Task: estimate the r2SCAN result for wurtzite ZnO containing 50 at.% magnesium relative to total cations (unstressed, one Zn$_{24}$Mg$_{24}$O$_{48}$ SQS, uniform polarity inversion across the flat-layer hexagonal state) (remark: not checked against measurements).
Answer: barrier height for polarization switching 37.6 meV per formula unit and end-point energy difference of the switching path (final minus initial) at fixed dopant arrangement 0.0 meV per formula unit

Task: estimate the scalar-relativistic ωB97M-V result for a pair of neutral V and Os atoms in vacuum (lowest-energy electronic solution found, classical scattering integral over the repulsive part of the pair potential, energy as E$_{CM}$) (remark: not checked against measurements).
Answer: cross section for momentum transfer at an energy of 100 eV 3.87 Å², cross section for momentum transfer at an energy of 300 eV 2.59 Å², cross section for momentum transfer at an energy of 1000 eV 1.52 Å² and cross section for momentum transfer at an energy of 3000 eV 0.830 Å²

Q: What does HSE06 ΔSCF on r2SCAN+rVV10 geometries give for a C atom (in C8H21HfN2; bonded to 3 H and C; one of 4 alike) of the adsorbed product of the step O-Hf(NEt2)3* → O-HfH(NEt2)2* + EtN=CHMe (earlier: Hf(NEt2)4 binds at O-H and loses NEt2 as HNEt2) on SiO$_2$(101) (α-cristobalite, single SiOH: 4.9 nm⁻²) (adsorption density 0.61 nm⁻²) (remark: its lab check passed, but had no case like this; the product may have lower forms)?
A: The C 1s XPS binding energy referred to the vacuum level of the surface before adsorption and calibrated to a single measured peak is 290.02 eV.

Task: estimate the transition-state theory on optB88-vdW//r2SCAN+rVV10 (no better than guessing on published processes) result for the initial uptake of MoCl5 after the inhibitor (dimethylamino)trimethylsilane (100 Pa; a full layer wherever it stays) on bare Mo(110) versus bare amorphous Al2O3 (partial pressure of the precursor: 10 Pa) (remark: r2SCAN+rVV10 missed its lab check on sticking probabilities; first steps on ideal surfaces, not a film's selectivity; one patch of a glass that a learned potential made; the limits are for a further step that takes 1 s or no time; this approach missed its lab check on selectivity; uptake on Mo(110) may be too high).
Answer: lower limit of log10 of the uptake rate on Mo(110) over that on bare Al2O3 (250 °C) 0.0, lower limit of log10 of the uptake rate on Mo(110) over that on bare Al2O3 (400 °C) 0.0, upper limit of log10 of the uptake rate on Mo(110) over that on bare Al2O3 (250 °C) 4.5 and upper limit of log10 of the uptake rate on Mo(110) over that on bare Al2O3 (400 °C) 7.5

Task: estimate the ωB97X-D3(BJ) result for gaseous Mo(tBu)Cl5⁻ (doublet, rearranged, anion of: (tert-butyl)pentachloromolybdenum) (remark: lacks the spin-orbit correction).
Answer: ZPE 3.509 eV

Q: What does LAK with a full core hole on r2SCAN geometries give for an O atom (of a hydroxyl; neighbours Ga at 1.82 Å (which has 4 O), In at 2.13 Å (6 O); H at 1.010 Å; 1.01 Å from the defect) at interstitial H (charge +1; as a hydroxyl; nearest metals Ga at 2.3 Å, Ga at 2.3 Å, Zn at 2.4 Å, Zn at 2.5 Å and In at 2.6 Å) in amorphous In-Ga-Zn oxide (In:Ga:Zn = 2:2:1) (1 eV broadening, energy scale calibrated to ZnO's measured peak) (remark: such values missed their lab check; a learned potential made the glass; includes a lasting rearrangement of the glass)?
A: The rising-edge energy at 0.25 Mb in the O K-edge absorption spectrum is 533.71 eV, the absorption-weighted mean photon energy ⟨E⟩ at the O K edge from 528 to 548 eV is 540.22 eV, the X-ray absorption peak energy E$_p$ (O K edge, 1st of 3 peaks) is 535.6 eV, the O K-edge absorption peak energy (2nd of 3 peaks) is 540.5 eV and the position of the 3rd of 3 oxygen K-edge X-ray absorption peaks is 545.8 eV.

Task: estimate the r2SCAN result for a Ga atom (bonded to 4 O; 3.87 Å from the defect) at interstitial H (charge +1; as a hydroxyl; nearest metals Ga at 2.5 Å, In at 2.6 Å, In at 2.8 Å, Zn at 2.8 Å and Ga at 2.8 Å) in amorphous form of InGaZnO$_4$ (remark: such values missed their lab check; a learned potential made the glass).
Answer: C_Q(⁷¹Ga) -13.4 MHz and asymmetry η$_Q$ of the quadrupole coupling tensor 0.61

Task: estimate the PBEsol + Kubo-Greenwood result for randomly placed Al atoms on Ru sites in Ru (P6$_3$/mmc) (N$_{defects}$/N$_{sites}$ = 6.2/100, static ions, directional average) (remark: not checked against measurements).
Answer: ρ$_0$ 43.0 μΩ-cm and specific residual resistivity of the defects ρ$_0$/c 6.9 μΩ cm per % of sites

Task: estimate the r2SCAN-D4/SMD//B3LYP-D4 result for Si–N bond cleavage by F⁻ in the silicon nitride cluster model Si(NH$_2$)$_2$F-NHSiH$_3$ in aqueous solution (associative attack at 1 molar etchant, with 2 more water molecules included explicitly) (remark: this method missed its lab check).
Answer: Gibbs energy change ΔG for forming the prereaction complex from the separated reactants at 25 °C 17.8 kJ/mol, ΔG at 25 °C from the separated reactants to the first transition state (Si–O bond formation with hydrogen transfer) 68.8 kJ/mol, relative Gibbs energy of intermediate 1 (adduct, 25 °C, separated reactants = 0) 32.4 kJ/mol, Gibbs free energy of TS2 (2 H transfers) relative to the separated reactants at 25 °C 33.7 kJ/mol, G$_{rel}$ of intermediate 2 (adduct, 25 °C, reference: reactants at infinite separation) -18.6 kJ/mol and G$_{rel}$ of the 3rd TS (Si-F bond-forming step, T = 25 °C, zero at separated reactants) 50.5 kJ/mol

Q: What does B2GP-PLYP-D3(BJ)//ωB97X-D3(BJ) give for the gas-phase dissociative ionization e⁻ + WO2(NMe2) → WO2⁺ + NMe2 + 2 e⁻ (remark: not checked against measurements)?
A: The thermodynamic threshold (T = 0 K) is 13.03 eV.

Q: What does LDA give for layered hexagonal (held flat) Al0.67Sc0.33N with La on 8.33% of the cation sites (clamped to the wurtzite phase's (0001) plane at +2% biaxial strain, one quasi-random Al28Sc16La4N48 cell) (remark: not checked against measurements)?
A: The ΔE relative to the wurtzite film is 155.0 meV per formula unit.

Task: estimate the RPBE + dilute-defect thermodynamics result for Si$_2$Ti (Cmcm) (0.2 at.% Si-rich) (remark: the same calculation in r2SCAN missed its lab check on diffusion in compounds).
Answer: effective Arrhenius activation energy at 300 °C for vacancy-mechanism diffusion along [010] via V_Si, vacancy formation included 2.83 eV and sum of effective formation and migration energies for Si interstitial diffusion along b at 300 °C 4.96 eV

Task: estimate the RPBE-D3//r2SCAN+rVV10 result for hexafluoroacetylacetone (enol) adsorbed on hydroxylated wurtzite ZnO(10-10), with 3.0 terminal OH, 3.0 bridging OH and 3.0 H2O per nm² (coverage 0.75 × 10¹⁴ cm⁻², molecular state) (remark: not checked against measurements; at best metastable, as a reacted form is lower in r2SCAN+rVV10).
Answer: E$_{ad}$ (negative values indicate attraction to the surface) -0.48 eV

Q: What does PBEsol on r2SCAN geometries give for a tungsten dopant on a molybdenum site in MoSi$_2$ (I4/mmm) (remark: not checked against measurements; may not be converged with the cell's size)?
A: The solution energy of W relative to bulk W and bulk Mo is 0.45 eV.

Task: estimate the r2SCAN on r2SCAN+rVV10 geometries result for a Cl atom (bonded to Al and 2 Ru of the surface) of reacted SiH2Cl2 (split into ClSi (on Ru), 2 × H (on Ru) and Cl (on Al and Ru)) on clean RuAl(110) slab (adsorption density 1.00 nm⁻²) (remark: other products may be lower).
Answer: ground-state q$_{Bader}$(Cl) -0.63 e, QTAIM charge of Cl in the presence of the core hole, including the hole's charge -0.11 e and Bader electrons gained by the adsorbate upon core-hole creation (overestimates the charge transfer) 0.57

Q: What does harmonic transition-state theory on optB88-vdW//rev-vdW-DF2 give for Ti(NH)Cl$_3$(ads) → TiCl$_3$(ads) + NH(ads) on mixed-terminated (N/Ti) TiN(100) (remark: the same calculation in rev-vdW-DF2 missed its lab check on barriers)?
A: The log10 k$_f$(200 °C) in s⁻¹ is -13.5, the log10 k$_f$(300 °C) in s⁻¹ is -8.9, the log10 k$_f$(400 °C) in s⁻¹ is -5.6 and the log10 of the reverse reaction rate per site in s⁻¹ at unit coverages and 300 °C is 6.8.

Task: estimate the rev-vdW-DF2//r2SCAN+rVV10 result for SiMe3(OH) adsorbed on fluorinated monoclinic HfO2(-111), with 18.3 F per nm² (coverage 0.76 × 10¹⁴ cm⁻², molecular state) (remark: not checked against measurements; the surface is metastable, as it has a lower form; a bond of the surface opens).
Answer: E$_{ad}$ (negative values indicate attraction to the surface) -1.30 eV

Task: estimate the r2SCAN+rVV10 result for GaN:Mg,O (layered hexagonal, planarity enforced, Mg = 8.33% of cations, O = 8.33% of anions) (fully relaxed Ga$_{44}$Mg$_4$N$_{44}$O$_4$ supercell, one special quasi-random structure).
Answer: Ga effective coordination number 3.6, mean bond length of gallium atoms 1.945 Å, Mg effective coordination number 4.3, mean bond length of magnesium atoms 2.055 Å, N effective coordination number 3.7 and mean bond length of nitrogen atoms 1.953 Å

Q: What does ωB97M-V/SMD//B3LYP-D4 give for the cleavage of the Si–Si bond in the Si cluster model SiH$_2$(SiH$_3$)-SiH$_3$ by aqueous F⁻ (associative attack at 1 molar etchant, with 3 more water molecules included explicitly) (remark: this method missed its lab check)?
A: The Gibbs energy change ΔG for forming the prereaction complex from the separated reactants at 25 °C is 35.6 kJ/mol, the Gibbs free energy change at 25 °C from the separated reactants to transition state 1 (Si-F bond-forming step) is 66.8 kJ/mol, the relative Gibbs energy of intermediate 1 (adduct, 25 °C, separated reactants = 0) is 59.1 kJ/mol, the Gibbs free energy change at 25 °C from the separated reactants to the second intermediate, with the bond broken and a new group bonded to the central atom is 93.2 kJ/mol, the TS3 free energy relative to the reactants at infinite separation (Si-O bond-forming step with H transfer, T = 25 °C) is 97.1 kJ/mol and the ΔG(separated reactants → product complex) at 25 °C is -33.2 kJ/mol.

Task: estimate the RPBE//rev-vdW-DF2 result for the (201) surface of NiSi (Pnma) (outer planes as cut: Ni/Si/Ni/Si at depths of 0.0/0.1/0.3/0.6 Å, axes: 5.2 × 3.4 × 5.6 Å) (remark: not checked against measurements).
Answer: surface formation energy 1.79 J m⁻²

Q: What does harmonic transition-state theory on r2SCAN+rVV10//rev-vdW-DF2 give for the reaction Rh(cod)(Cp)* → Rh(cyclo[CCHCHCHCH])(cod)* + H* on Rh(211) (cod: 1,5-cyclooctadiene) (remark: the same calculation in rev-vdW-DF2 missed its lab check on barriers; the slab's lower magnetic state isn't used)?
A: The log10 k$_f$(200 °C) in s⁻¹ is 10.7, the log10 k$_f$(300 °C) in s⁻¹ is 11.1, the log10 k$_f$(400 °C) in s⁻¹ is 11.5, the log10 of the reverse reaction rate per site in s⁻¹ at unit coverages and 300 °C is -0.6 and the log10 of the fraction of gas-phase collisions with the surface that lead to reaction at 300 °C is 0.0.

Q: What does PBEsol on HSE06 geometries give for a complex of interstitial hydrogen and an oxygen dopant on a nitrogen site in w-AlN (charge +1, spin 1/2, about Cs symmetry, nucleus: Al with 3 N at 1.87 to 1.89 Å, 1 H at 1.96 Å and 1 O at 1.98 Å, 1.96 Å from the atom with the most spin, mean of 2 alike) (remark: this charge is never the stable one; the isotropic part lacks core polarization)?
A: The ²⁷Al isotropic hyperfine coupling constant is -13.1 MHz and the axial part b of the aluminum-27 hyperfine interaction (A∥ = A$_{iso}$ + 2b) is 2.18 MHz.

Q: What does PBEsol on rescaled r2SCAN geometries give for a free-standing 0.18 nm thick (010) film of PtSi (Pnma) (1 monolayer) (remark: this method missed its lab check on elements' work functions; as cut, the layer is separate chains rather than a bonded sheet; partly reconstructed from the ideal cut)?
A: The WF is 4.97 eV.

Task: estimate the r2SCAN result for the Ti-S pair (Ti on Al's site and S off-centre on a vacant Al site) in Al (Fm-3m) (supercell, N$_{sites}$ = 108).
Answer: pair separation r(Ti–S) for the most stable structure identified 2.47 Å

Q: What does r2SCAN+rVV10 on rescaled r2SCAN geometries give for P trapped at a vacancy of Ni in NiAl (Pm-3m) (P next to 8 Al and 6 Ni) (remark: not checked against measurements)?
A: The E$_b$ of interstitial P to the vacancy (no ZPE, E$_b$ > 0 for attraction) is 3.27 eV and the E$_b$(P–vacancy) for interstitial P (positive = bound, incl. r²SCAN ZPE) is 3.30 eV.

Task: estimate the HSE06 on r2SCAN geometries result for a Ga atom (neighbours O at 1.89, 1.89 and 1.91 Å; H at 1.84 Å; nearest metal Ga at 2.63 Å; 1.7 Å from the defect) at an O vacancy holding one H (charge 0; as H on metal; the missing O was bonded to 3 Ga; nearest metals Ga at 1.7 Å, Ga at 1.9 Å, Ga at 2.1 Å, Ga at 3.4 Å and Ga at 3.5 Å) in a-Ga-Zn-O (cation ratio Ga:Zn = 5:1) (remark: not checked against measurements; a learned potential made the glass; it may ionize in a larger cell; this method's Ga and In couplings were 30 to 70% too small in two measured radicals; the isotropic part lacks core polarization; this form is never the stable one in HSE06).
Answer: a$_{iso}$ for ⁶⁹Ga 905 MHz, ⁶⁹Ga principal HFCC (smallest in magnitude) 869 MHz, principal value of A(⁶⁹Ga) with the second-largest magnitude 873 MHz and largest-magnitude principal value of the ⁶⁹Ga hyperfine tensor 973 MHz

Q: What does RPBE on r2SCAN geometries give for Ag on W's site at the coherent twin boundary on (112) in W (Im-3m) (remark: not checked against measurements)?
A: The segregation energy at the site closest to the fault plane (negative = bound) is -0.238 eV and the ΔE$_{seg}$ (most favorable site near the fault, negative = segregation favored) is -0.544 eV.

Q: What does ωB97X-D3(BJ) give for the product-side complex on the gas-phase ligand-exchange pathway from RhCl(CO)$_2$ + Si$_2$H$_6$ to RhH(CO)$_2$ + SiH$_3$SiH$_2$Cl (S = 0)?
A: The entropy minus the summed entropies of the isolated reactants, all at 1 bar and 298 K is -162.7 J/(mol K), the length of the shorter additional bond between the reactants (Rh-Si) is 2.26 Å, the Rh-Si Mayer bond index for the shorter of the additional bonds between the reactant fragments is 0.93, the d(Rh–Si) of the longer extra bond linking the two reactants is 2.35 Å, the bond order (Mayer) of the longer extra rhodium–silicon bond joining the two reactants is 0.81 and the Hirshfeld fragment charge (first reactant) is 0.09 e.

Task: estimate the r2SCAN+rVV10 result for polar orthorhombic (Pca21) HfO$_2$ with Ce on 6.25% of the cation sites ((111) thin film, in-plane biaxial strain +1%, one Hf$_{30}$Ce$_2$O$_{64}$ quasirandom supercell, homogeneous ferroelectric switching along the polar/spacer layer-exchange path) (remark: another path to the same state is lower).
Answer: V/N$_{cation}$ at the transition state 35.78 Å^3 and calculated E$_g$ (at the transition state) 2.51 eV

Q: What does ωB97X-D3(BJ) give for gaseous TaCl⁻ (quartet, anion of: tantalum monochloride)?
A: The q$_{Hirshfeld}$(Ta) is -0.57 e, the q$_{Hirshfeld}$(Cl) is -0.43 e, the unpaired spin population on tantalum from Hirshfeld analysis is 2.90 and the unpaired spin population on chlorine from Hirshfeld analysis is 0.10.

Task: estimate the CCSD(T)//ωB97X-D3(BJ) result for the gas-phase dissociative electron attachment e⁻ + EtC≡CEt → CH3CHCCCH2CH3 + H⁻ (parent molecule: 3-hexyne) (remark: not checked against measurements).
Answer: thermodynamic threshold (T = 0 K) 3.02 eV

Task: estimate the ωB97M-V/SMD//B3LYP-D4 with no outer waters result for aqueous [Ru(HPO4)(H2O)5]⁺ (octahedral, doublet, ligand bound by 1 phosphoryl O, protonated at phosphoryl O; ligand, in any protonation state: phosphate).
Answer: Wiberg bond order from Ru to the ligand's phosphoryl O 0.60, minimum ruthenium–water Wiberg bond index 0.33 and largest Wiberg index between ruthenium and any aqua ligand 0.41